According to GGA-PBE, Be3Cd3SSe5 (space group No. 156) (biaxial ε_∥ = -1.5%, (0001) plane) has a hole effective mass m_h* harmonically averaged over directions of 0.399 m_e, a strain energy E_s of 3.196 meV per atom and a mean in-plane normal stress in the tension-positive convention of -1.547 GPa. At the DFT-LDA level, chalcopyrite magnesium silicon diphosphide (space group No. 122) (biaxial ε_∥ = +3%, (001) plane) shows a hole effective mass m_h* harmonically averaged over directions of 0.317 m_e. At the optB88-vdW level, AuLiCl2 (space group No. 123) shows a hole effective mass m_h* harmonically averaged over directions of 0.847 m_e. At the GGA-PBE level, Na2YTe2F (space group Cmmm) shows a hole effective mass m_h* harmonically averaged over directions of 0.679 m_e. According to DFT-LDA, BiBaO2Cl (space group No. 63) (biaxial ε_∥ = -2%, (001) plane) has a hole effective mass m_h* harmonically averaged over directions of 2.269 m_e, a strain energy E_s of 5.313 meV per atom and a mean in-plane normal stress in the tension-positive convention of -2.174 GPa. According to GGA-PBEsol, Ge6SeTe5 (space group No. 8) (biaxial ε_∥ = -1%, (001) plane) (remark: doubtful) has a hole effective mass m_h* harmonically averaged over directions of 0.065 m_e. At the WC level, Ge2Sc2S2Te3 (space group No. 8) (at 1.5 gigapascals) shows a hole effective mass m_h* harmonically averaged over directions of 0.365 m_e. At the GGA-PBEsol level, La3YO6 (space group Pm) (-1.5% biaxial strain in the (001) plane, other dimensions held) (remark: doubtful) shows a hole effective mass m_h* harmonically averaged over directions of 1.510 m_e. At the GGA-PBEsol level, GaAl2InSc4N8 (space group No. 10) (+2% [010] uniaxial strain) shows a hole effective mass m_h* harmonically averaged over directions of 0.283 m_e, a strain energy E_s of 4.828 meV per atom and a σ (uniaxial, tension positive) of 7.269 GPa. According to GGA-PBE, a 2D form of Sb2OTe2 (+1.5% in-plane biaxial strain) has a hole effective mass m_h* harmonically averaged over directions of 0.483 m_e, a strain energy E_s of 2.452 meV per atom and an average in-plane stress σ_2D (+ tensile, − compressive) of 0.544 N/m. At the GGA-PBE level, GeSi5N8 (space group No. 6) (+1.5% [010] uniaxial strain) shows a hole effective mass m_h* harmonically averaged over directions of 1.064 m_e, a strain energy E_s of 3.474 meV per atom and a σ (uniaxial, tension positive) of 6.692 GPa. At the GGA-PBE level, GeZr2O6 (space group Immm) (remark: doubtful) shows a hole effective mass m_h* harmonically averaged over directions of 1.088 m_e. At the GGA-PBE level, TaLaPb2O6 (space group No. 12) shows a hole effective mass m_h* harmonically averaged over directions of 0.901 m_e. At the GGA-PBE level, titanium orthosilicate (space group No. 164) (keeping the GeSiO4 lattice) shows a hole effective mass m_h* harmonically averaged over directions of 1.161 m_e. At the PBE+D3(BJ) level, Al4Ga4P7As (space group No. 156) (-1% [0001] uniaxial strain) shows a hole effective mass m_h* harmonically averaged over directions of 0.301 m_e. At the GGA-PBEsol level, GeSi3O8 (space group C2) (-1.2% biaxial strain in the (001) plane) shows a hole effective mass m_h* harmonically averaged over directions of 2.411 m_e, a strain energy E_s of 1.143 meV per atom and a mean in-plane normal stress in the tension-positive convention of -0.613 GPa. According to GFN1-xTB (tight binding), titanium(IV) oxide (space group No. 180) (biaxial ε_∥ = -2%, (10-10) plane) (remark: doubtful) has a hole effective mass m_h* harmonically averaged over directions of 2.618 m_e. In the lab, unstrained TiO2 (anatase, I41/amd) shows a hole mass of 0.8 m_e. At the SCAN level, KLiNb2O6 (space group R3m) (-0.8% biaxial strain in the (0001) plane) (remark: doubtful) shows a hole effective mass m_h* harmonically averaged over directions of 2.030 m_e. At the GGA-PBE level, Al6GaSb7 (space group No. 119) (biaxial ε_∥ = +1%, (001) plane) shows a hole effective mass m_h* harmonically averaged over directions of 0.151 m_e. According to DFT-LDA, InScN2 (space group No. 123) has a hole effective mass m_h* harmonically averaged over directions of 0.496 m_e, a polycrystalline shear modulus in the Voigt-Reuss-Hill approximation of 127.9 GPa, a Young's modulus E in the Hill approximation of 318.7 GPa, a C11 of 407.1 GPa and a C12 of 94.94 GPa. According to r²SCAN, cadmium metastannate (space group No. 155) (remark: doubtful) has a hole effective mass m_h* harmonically averaged over directions of 1.740 m_e. According to GGA-PBEsol, ZrAg2BaTe4 (space group No. 35) has a hole effective mass m_h* harmonically averaged over directions of 0.562 m_e. At the DFT-LDA level, ZrSnS3Se (space group P3m1) (+1.5% uniaxial strain along [1-100]) (remark: doubtful: the gap is so narrow that the bands may be inverted) shows a hole effective mass m_h* harmonically averaged over directions of 0.289 m_e. According to GGA-PBE, Zr3HfO8 (space group No. 38) (remark: doubtful) has a hole effective mass m_h* harmonically averaged over directions of 1.556 m_e.